Computed values

According to DFT-PBEsol, monoclinic K$_{3}$Ni$_{6}$Ge$_{2}$P$_{4}$ (Cm) has a formation energy from the elements of -0.46 eV atom⁻¹.
At the DFT-r2SCAN level, orthorhombic TiMnFe (Cmcm) (spin-restricted) shows a formation energy from the elements of 0.07 eV atom⁻¹.
According to r2SCAN+rVV10, monoclinic Sc$_{2}$Se$_{3}$ (C2/m) has a formation energy from the elements of -1.97 eV atom⁻¹.
According to r2SCAN+U, monoclinic Sr$_{2}$NiRhO$_{6}$ (C2/m) has a formation energy from the elements of -1.85 eV atom⁻¹.